DFT results

## double perovskite ReFeSr2O6(100) in I4/m, 11.0 Å thick
BLYP results
remark: doubtful
electron work function: 3.4 eV

## monoclinic Cu4BaP2(110) in C2/m, 7.6 Å thick
HSEsol+SOC results
electron work function: 4.6 eV

## trigonal SnCu2P2(10-11) in P-3m1, 11.8 Å thick
DFT-r2SCAN results
electron work function: 4.5 eV

## MgZn2Al2 in I4/mmm, (100) surface, 11.6 Å film
TM results
electron work function: 4.3 eV